Computed values

With PBEsol ΔSCF on HSE06 geometries, we obtain for a Si atom (bonded to 1 O at 1.64 Å, 1 N at 1.71 Å and 2 Si at 2.29 to 2.34 Å; bonded to the added N; 2.5 Å into the Si from the interface) at a regular Si-Si bond with added NH (charge 0; 1.2 Å into the Si from the interface) in a stack of (001)Si/SiO2 structure (model no. 3) (remark: atoms' shifts narrowly missed their lab check; one small model of the interface; the frozen core made Si's shifts 12% too large in test molecules) a ΔEB(Si 2p) relative to the same atom in the defect-free system of 0.43 eV, an initial-state part of the defect-induced Si 2p BE shift (same atom, with vs. without the defect) of 0.20 eV and a Si 2p chemical shift due to final-state effects, relative to the same atom in the defect-free system of 0.23 eV.
With HSE06 ΔSCF, we obtain for a Si atom (bonded to 3 C at 1.87 to 1.93 Å and 1 Si at 2.51 Å; 1.9 Å from the defect's centre; 5.4 Å into the 4H-SiC from the interface) at a C vacancy (charge -2; 5.6 Å into the 4H-SiC from the interface) in a stack of SiO2 layer on the 4H-SiC(1-100) surface (remark: atoms' shifts narrowly missed their lab check; one small model of the interface; the frozen core made Si's shifts 12% too large in test molecules) a ΔEB(Si 2p) relative to the same atom in the defect-free system of -1.92 eV.